DFT results

| Formula | Symmetry | Case | Theory | E$_{vac}$ − E$_{CBM}$ [eV] |
|---|---|---|---|---|
| CoAlCl$_6$ | C2, monoclinic | two-dimensional structure, 3 monolayers | r2SCAN+rVV10 | 5.52 |